transition-state theory on rev-vdW-DF2//r2SCAN+rVV10 run on bare Ru(0001) surface, reaction HfCp(NMe2)3 → Hf(C5H5)(NMe2)2* + NMe2* (HfCp(NMe2)3 = (cyclopentadienyl)tris(dimethylamido)hafnium) at a full inhibitor layer of benzaldehyde (bound by benzaldehyde → C7H5O* + ½ H2; 2.5 per nm²), 1.57 nm² periodic slab, gas held at 10 Pa (remark: not checked against measurements; no saddle was found; the inhibitors move aside, over an unknown barrier; the product can fall back, so it assumes a further step that takes 1 s; the products lie above the transition state; with estimated vibrations) finished: log10(r_net / s⁻¹) per site at 150 °C, competing reactions neglected = -38.9, log10(r_net / s⁻¹) per site at 250 °C, competing reactions neglected = -35.4, log10(r_net / s⁻¹) per site at 350 °C, competing reactions neglected = -33.0
PBE0-D3(BJ)//ωB97X-D3(BJ) run on gas-phase dissociation ZrCp2Me → ZrCp2 + CH3 (remark: not checked against measurements) finished: bond dissociation energy at 0 K = 2.78 eV